{"formula": "Al4Ga4P5As3", "sg": "Cm", "xc": "GFN1-xTB (tight binding)", "arithmetic mean of the Voigt and Reuss shear moduli [GPa]": 34.67, "Hill Young's modulus EH [GPa]": 88.31, "Poisson's ratio (Voigt–Reuss–Hill average)": 0.273, "Vickers hardness (empirical model) [GPa]": 5.236, "longitudinal sound velocity vl (polycrystalline) [km/s]": 5.558, "vt (polycrystal) [km/s]": 3.104}
{"formula": "NaLiS", "sg": "P6_3/mmc", "xc": "DFT (PBE)", "arithmetic mean of the Voigt and Reuss shear moduli [GPa]": 21.86, "Hill Young's modulus EH [GPa]": 53.49, "elastic stiffness coefficient c11 [GPa]": 81.22, "elastic stiffness coefficient c12 [GPa]": 29.35, "elastic stiffness coefficient c13 [GPa]": 17.81}
{"formula": "SrMnPb2", "sg": "I4/mmm", "xc": "PET-OMat-S (machine-learned potential)", "remark": "not the ground state", "arithmetic mean of the Voigt and Reuss shear moduli [GPa]": 12.92, "Hill Young's modulus EH [GPa]": 33.47, "elastic stiffness coefficient c11 [GPa]": 53.87, "elastic stiffness coefficient c12 [GPa]": 21.90, "elastic stiffness coefficient c13 [GPa]": 18.85, "elastic stiffness coefficient c33 [GPa]": 30.27}
{"formula": "ordered In0.75Ga0.25P", "sg": "P-43m", "case": "on the lattice of In3GaAs4", "xc": "PET-OMat-S (machine-learned potential)", "arithmetic mean of the Voigt and Reuss shear moduli [GPa]": 30.60, "Hill Young's modulus EH [GPa]": 69.76, "elastic stiffness coefficient c11 [GPa]": 62.43, "elastic stiffness coefficient c12 [GPa]": 17.23, "elastic stiffness coefficient c44 [GPa]": 37.48, "Poisson's ratio (Voigt–Reuss–Hill average)": 0.140}
{"formula": "MoRu2Ir2Al4", "sg": "P3m1", "xc": "PET-OMat-S (machine-learned potential)", "arithmetic mean of the Voigt and Reuss shear moduli [GPa]": 28.11, "Hill Young's modulus EH [GPa]": 79.62, "elastic stiffness coefficient c11 [GPa]": 200.3, "elastic stiffness coefficient c12 [GPa]": 147.1, "elastic stiffness coefficient c13 [GPa]": 131.3, "elastic stiffness coefficient c33 [GPa]": 204.9}
{"formula": "SnPbSSe", "sg": "R3m", "xc": "PET-OMAD-S (machine-learned potential)", "arithmetic mean of the Voigt and Reuss shear moduli [GPa]": 24.66, "Hill Young's modulus EH [GPa]": 63.97, "elastic stiffness coefficient c11 [GPa]": 85.13, "elastic stiffness coefficient c12 [GPa]": 29.94, "elastic stiffness coefficient c13 [GPa]": 43.81, "elastic stiffness coefficient c33 [GPa]": 67.26}
{"formula": "ordered HgS0.8Se0.2", "sg": "R3m", "xc": "MACE-MPA-0 (machine-learned potential)", "arithmetic mean of the Voigt and Reuss shear moduli [GPa]": 14.27, "Hill Young's modulus EH [GPa]": 38.82, "elastic stiffness coefficient c11 [GPa]": 70.55, "elastic stiffness coefficient c12 [GPa]": 35.54, "elastic stiffness coefficient c13 [GPa]": 30.96, "elastic stiffness coefficient c33 [GPa]": 79.11}
{"formula": "BaSrGa2As2", "sg": "Pm", "xc": "MACE-MPA-0 (machine-learned potential)", "arithmetic mean of the Voigt and Reuss shear moduli [GPa]": 21.38, "Hill Young's modulus EH [GPa]": 55.11}